Computed values

[DD-PBE0 on HSE06 geometries] α-Al2O3 (space group R-3c, rhombohedral), chlorine-magnesium pair (Cl_{O}–Mg_{Al}), charge +1, spin 1/2, about C1 symmetry, nucleus: O with 4 Al at 1.89 to 2.08 Å, 2.37 Å from the atom with the most spin (remark: this charge is never the stable one): Fermi contact hyperfine coupling a_iso of ¹⁷O = -37.9 MHz, ¹⁷O anisotropic HFCC A_aniso (A∥ = A_iso + 2A_aniso) = -38.8 MHz, oxygen-17 quadrupole coupling constant (QCC) = -2.05 MHz, ∫(ρ↑ − ρ↓) dV over the atom's Voronoi cell = 0.224 electrons
[DD-PBE0 on HSE06 geometries] monoclinic HfO2, zirconium-vacancy pair (Zr_{Hf}–V_{O}), charge +1, spin 1/2, on the O site with 3 Hf at a mean 2.08 Å, about C1 symmetry, nucleus: O with 3 Hf at 2.04 to 2.17 Å, 3.73 Å from the atom with the most spin: Fermi contact hyperfine coupling a_iso of ¹⁷O = -8.60 MHz, ¹⁷O anisotropic HFCC A_aniso (A∥ = A_iso + 2A_aniso) = -1.61 MHz, oxygen-17 quadrupole coupling constant (QCC) = 1.14 MHz, ∫(ρ↑ − ρ↓) dV over the atom's Voronoi cell = 0.036 electrons